DFT results

## TaNbFe [Fmmm]
HSEsol results
calculated band gap: 0.0 eV